Calculated properties

Q: What does rev-vdW-DF2//r2SCAN+rVV10 give for the reaction N-H* + AlCl3 → N-AlCl2* + HCl (first ligand exchange) on NH$_2$-terminated α-cristobalite SiO$_2$(101) surface (4.9 groups per nm²) (1.63 nm² cell) (remark: r2SCAN+rVV10 missed its lab check on barriers; a higher saddle may lie on the way; the surface is metastable, as it has a lower form)?
A: The activation energy from the adsorbed state is 1.10 eV, the TS energy vs. separated reactants is -1.05 eV, the reverse barrier height with respect to the products in their adsorbed state is 0.20 eV and the overall activation energy, largest rise from any state to a later one, with desorption included is 1.38 eV.